First-principles data

crystal & space group & case & theory & remark & result \\
\hline
silanol-terminated SiO$_{2}$ (α-cristobalite, (101) face) with 4.9 single ≡Si–OH sites per nm² & - & C atom (in a molecule with no bond to the surface; bonded to 2 H, O and C; one of 3 alike) of intact adsorbed (3-aminopropyl)triethoxysilane, coverage 0.61 per nm² & r2SCAN on r2SCAN+rVV10 geometries & - & ground-state QTAIM charge of C 0.56 e; Bader charge of C with the core hole (hole charge included) -0.54 e; adsorbate's uptake of Bader electrons in response to core ionisation (overstates the charge transfer) 0.05; difference between the highest and lowest initial-state C 1s shifts of like atoms 0.25 eV \\
Cl-terminated Si(100)-(2×1) (one Cl per dimer atom) & - & surface Si atom (bonded to 2 Si, and to N of the adsorbate; 3.4 Å below the adsorbate-free surface's top heavy atom) beside reacted NF3 (split into N (on Si) and 3 × F (on Si)), coverage 0.85 per nm² & r2SCAN on r2SCAN+rVV10 geometries & other products may be lower & ground-state QTAIM charge of Si 1.11 e; Bader charge of Si with the core hole (hole charge included) 0.32 e \\
amorphous form of InGaZnO$_{4}$ & - & O atom (bonded to 2 In and 2 Ga at 1.84 to 2.33 Å), defect-free, quenched sample 6 & LAK on r2SCAN geometries & such values missed their lab check; a learned potential made the glass & C_Q(¹⁷O) -3.32 MHz \\
monoclinic HfO$_{2}$ & - & arsenic substitutional on oxygen (As$_{\mathrm{O}}$), threefold O site, charge -1, As relaxed off the site & PBEsol & - & As self-force constant along the softest principal axis 9.7 eV/Å²; on-site IFC of As (intermediate axis) 11.7 eV/Å²; on-site spring constant k$_{max}$ of arsenic in the direction of greatest stiffness 30.0 eV/Å² \\
clean Mo(110) & - & Mo(CO)6 adsorbed on a full inhibitor layer of hexanethiol (bound by HexSH → C6H13* + S* + ½ H2; 2.6 per nm²), less one molecule per cell,, 1.54 nm² cell & r2SCAN+rVV10 & the adsorbed molecule has taken so much charge that it has all but reacted & d(C_ads–Mo_surf), shortest 2.07 Å; h(Mo) of the precursor above the uppermost heavy atom of the unperturbed layer -3.9 Å; adsorbate net charge from Bader analysis -3.22 e \\
clean Ru(0001) & - & reaction [C2H3O2]* + Ru(C6H6)(chd) → [C2H3O2]Ru(C6H6)* + chd (Ru(C6H6)(chd) = (benzene)(1,3-cyclohexadiene)ruthenium) at a full inhibitor layer of acetic acid (bound by AcOH → C2H3O2* + ½ H2; 7.6 per nm²), less one molecule per cell,, 1.57 nm² cell, gas at 10 Pa & transition-state theory on optB88-vdW//r2SCAN+rVV10 & not checked against measurements; from a constrained structure, not a true saddle; with estimated vibrations & lg(k/s⁻¹) for the reaction starting from the adsorbed state, 250 °C -11.6 \\
wurtzite GaN & P6$_{3}$mc & barium substitutional on gallium (Ba$_{\mathrm{Ga}}$), charge -1, no free-carrier scattering, 1e20 defects/cm³, 300 K, relaxation-time approximation & HSE06 (partly with r2SCAN force constants) + T-matrix and Boltzmann transport & the same calculation in r2SCAN missed its lab check on dopants that give free carriers; the defect's scattering is probably a little low; from a small supercell, whose images affect the defect strongly & 50% accumulation frequency of the lattice thermal conductivity 3.1 THz; phonon mean free path at 50% cumulative thermal conductivity 130 nm \\
the reaction SiH2I2* → SiH2I* + I* on Si-terminated tetragonal MoSi2(112) & - & - & harmonic transition-state theory on rev-vdW-DF2 & this method missed its lab check on barriers & log10 of the forward rate constant in s⁻¹ at 200 °C 10.6; log10 of the forward rate constant in s⁻¹ at 300 °C 10.9; log10 of the forward rate constant in s⁻¹ at 400 °C 11.1; log10 of the reverse rate coefficient in s⁻¹ per surface site at 300 °C, for unit coverages of the reacting species -0.9; log10 of the reactive sticking probability at 300 °C -0.8 \\
the gas-phase protolysis SiF4 + HI → SiF3I + HF & - & - & transition-state theory with Eckart tunneling on PW6B95-D3(BJ)//ωB97X-D3(BJ) & the same calculation in ωB97M-V missed its lab check on rates & log₁₀[k$_{∞}$(100 °C)/(cm³ molec⁻¹ s⁻¹)] -36.8; log₁₀[k$_{∞}$(200 °C)/(cm³ molec⁻¹ s⁻¹)] -31.6; log₁₀[k$_{∞}$(300 °C)/(cm³ molec⁻¹ s⁻¹)] -28.2; log₁₀[k$_{∞}$(400 °C)/(cm³ molec⁻¹ s⁻¹)] -25.8 \\
substrate-free Hf$_{0.5}$Zr$_{0.5}$O$_{2}$ film with a thickness of 5 cation layers, cut parallel to the (111) plane of the polar Pca21 crystal & - & polar axis c, Hf and Zr in alternate planes, with 1 × (O²⁻ added on the positive face and O²⁻ taken off on the negative face) per 45 Å² cell & r2SCAN on r2SCAN+rVV10 geometries & not checked against measurements; includes the effect of the field from its faces' net charge; it may have no barrier to the lower form; only metastable & surface excess energy per unit area relative to the parent crystal, averaged over both sides 1.646 J/m2; energy with respect to the bulk monoclinic (P21/c) phase 521.0 meV per cation; formation energy per surface charge pair, referenced to the bare film (negative values are favorable) 1.317 eV \\
H$_{2}$O(ad) → OH(ad) + H(ad) on β-Mo$_{2}$N(001) (Mo/N-terminated) & - & - & harmonic transition-state theory on rev-vdW-DF2 & this method missed its lab check on barriers & log10 of the forward rate constant in s⁻¹ at 200 °C 8.8; log10 of the forward rate constant in s⁻¹ at 300 °C 9.4; log10 of the forward rate constant in s⁻¹ at 400 °C 9.9; log10 of the reverse rate coefficient in s⁻¹ per surface site at 300 °C, for unit coverages of the reacting species 3.1; log10 of the reactive sticking probability at 300 °C -0.1 \\
amorphous Ga-Zn mixed oxide with a molar Ga-to-Zn ratio of 2:1 & - & O atom (bonded to 2 Ga and 1 Zn; 3.49 Å from the defect) at interstitial H (charge -1; as a hydroxyl; nearest metals Zn at 2.6 Å, Zn at 2.6 Å, Zn at 2.6 Å, Zn at 2.7 Å and Zn at 2.7 Å) & r²SCAN & such values missed their lab check; a learned potential made the glass; metals trap two of the electrons, and in HSE06 such forms are almost never as stable as charge +1; includes a lasting rearrangement of the glass; the sign means little, as η is near 1 & C_Q(¹⁷O) 4.48 MHz; quadrupole asymmetry parameter η 0.96 \\
SiO$_{2}$/Si$_{0.5}$Ge$_{0.5}$(001) strained to Si & - & Si dangling bond (backed by two Si and one Ge, a model of the Pb1 centre) near the interface, 1.0 Å into the Si0.5Ge0.5 from interface 1, total charge +1, reaction: Si-H + H in a bond of the channel → bare Si + H2 & HSE06 + transition-state theory with a kT/h prefactor & one path at one site in one model; the reactants have a lower arrangement; this method missed its lab check & log₁₀ of the forward reaction rate (s⁻¹) including zero-point energy at 125 °C 5.3; log₁₀ of the forward reaction rate (s⁻¹) including zero-point energy at 400 °C 8.7 \\
organosilicate glass (SiCOH) with one methyl group to three Si (modelled as Si30C10O55H30) & - & one Cl2 molecule, at one cell's lowest site, centred 2.39 Å from the nearest atom of the undisturbed glass, closest contact Cl to H 2.69 Å & PBE0-D3(BJ) on r2SCAN+rVV10 geometries & not checked against measurements; the glass is a bond-switching model & dissolution energy (referenced to the free gas, negative if favorable) -0.47 eV \\
CuAl2 & I4/mcm & B on Cu's site & r²SCAN & - & relaxation volume in a 192-site supercell -7.9 Å³; minimum interatomic distance between the defect atom and Cu 2.27 Å; Bader charge of the B defect atom -2.16 e \\
AlMe2Cl adsorbed on bare NiSi(010), in the setting Pnma, whose b is the shortest axis & - & coverage 0.89 per nm², intact & r2SCAN+rVV10 & the thin slab distorts; the surface is metastable, as it has a lower form; at best metastable, as a reacted form is lower in r2SCAN+rVV10 & adsorption-induced deformation energy of the surface 0.21 eV; adsorbate deformation energy 1.69 eV; interaction energy (E$_{int}$) of the distorted fragments, adsorbate and surface -3.78 eV; dispersion component of the adsorption energy from the nonlocal correlation functional -0.45 eV \\